According to r2SCAN meta-GGA, PbGe (space group P63mc) (at 4.5 GPa) has an enthalpy relative to the NiAs type structure of 61.16 meV/atom.